Within HSE06, C interstitial defect near the interface between SiO2 and the underlying Si3N4 (1.3 Å into the amorphous SiO2 from interface 2, bonded to 1 N + 1 O + 1 Si at charge +2, bonded to 1 O + 2 Si at charge -2) (remark: one site in one model; the defect moves or rebonds away from this site; this method missed its lab check) is found to have a thermodynamic charge-state transition energy (0/-1) measured from the valence band top of amorphous Si3N4 of 2.68 eV, a trap level (0/-1) below EC of a-Si3N4 of 1.76 eV, a thermodynamic charge-state transition energy (0/-1) measured from the valence band top of amorphous SiO2 of 5.02 eV and a trap level (0/-1) below EC of a-SiO2 of 2.45 eV.